Within rev-vdW-DF2, In2B3N5 [Fmm2] (at 1.5 GPa) is found to have an electron band mass of 0.50 m₀.